First-principles data

When CaPd4Ga2Al (space group R-3m) is calculated with DFT (r2SCAN), the volume is 16.8 Å³/atom.
When TiVO4 (space group Imm2, #44) is calculated with CHGNet 0.3.0 (machine-learned potential), the volume is 11.7 Å³/atom.